First-principles data

clean Ru(0001) surface versus an a-SiO2 surface with 4.1 OH groups per nm², initial uptake of HfI4 after the inhibitor butanal (100 Pa; a full layer wherever it stays), at 10 Pa precursor | transition-state theory on r²SCAN+rVV10 (no better than guessing on published processes) (remark: this method missed its lab check on sticking probabilities; first steps on ideal surfaces, not a film's selectivity; one patch of a glass that a learned potential made; the limits are for a further step that takes 1 s or no time; the reference surface relaxed to a lower form; the slab has a lower form; this approach missed its lab check on selectivity; uptake on Ru(0001) is rough) | lower limit of log10 of the uptake rate on Ru(0001) over that on SiO2 (350 °C) -4.4 | upper limit of log10 of the uptake rate on Ru(0001) over that on SiO2 (350 °C) -3.2